Simulation summary

Nb3GeC [Cmcm, orthorhombic] by PBEsol → formation energy -0.64 eV/atom
HoVO3 [Pnma, orthorhombic] by r²SCAN → formation energy -3.34 eV/atom